Computed values

- TaHf₂C₃ (Immm, #71): DFT (PBEsol) (remark: doubtful: it includes the strain energy of another functional's geometry) TaC–HfC mixing energy (Fm3̄m endmembers as reference) -33.87 meV per atom